* L10 CoNi (P4/mmm): r²SCAN total magnetic moment per atom 1.29 μ_B/atom [observed: Co0.5Ni0.5 (alloy, fcc, Fm-3m): saturation moment per atom 1.173 μB (298 K)]